TiN(001) on KBr(110) (rock salt structure) by r²SCAN+rVV10 => vertical distance across the interface 2.96 Å
GeMo (P2$_1$3, No. 198) by r²SCAN => theoretical density 9.12 g/cm³, signed distance to the hull of all other phases (positive above) 73 meV atom⁻¹, cohesive energy 4.83 eV atom⁻¹, electronic DOS g(E$_F$) 0.67 per eV per atom
a-SiO$_2$/Sr$_3$Ta interface by r²SCAN (remark: a learned potential made the glass) => metal gate effective work function 2.72 eV, work function Φ of the detached electrode 2.51 eV
Fm-3m Pt(111) on P42/mnm TiO2(101), fit 2 by r²SCAN+rVV10 (remark: this method failed a lab check: work of separation) => work per unit area to separate the interface into two free surfaces 1.42 J m-2
Li(100)/LaBi(100) junction by r²SCAN+rVV10 => work per unit area to separate the interface into two free surfaces 0.891 J m-2, shortest film–substrate distance 2.80 Å, work function difference (film minus the substrate) -0.798 eV
Zr(0001)/HoRh(111) junction, coincidence cell 2 by r²SCAN+rVV10 => work per unit area to separate the interface into two free surfaces 3.67 J m-2, shortest film–substrate distance 2.52 Å, work function difference (film minus the substrate) 0.414 eV
I4/mmm Sm2O2Te(103) on Pnma CsPbBr3(010) by r²SCAN+rVV10 with HSE06 band edges (remark: 4f levels left out) => valence band step from the substrate to the film 0.686 eV, conduction band step from the substrate to the film 1.04 eV
Ta$_2$Se$_3$(10$\bar{1}$)/Nb$_4$AlC$_3$(0001) junction by r²SCAN+rVV10 => work per unit area to separate the interface into two free surfaces 2.03 J m-2, shortest film–substrate distance 2.58 Å, work function difference (film minus the substrate) 0.00783 eV